First-principles data

formula; symmetry; functional; remark; enthalpy of mixing ΔH_mix from the Imma end members Ca3SiO and Ca3GeO [meV/atom]
Ca6SiGeO2; Imm2; HSEsol; doubtful: it includes the strain energy of another functional's geometry; -0.231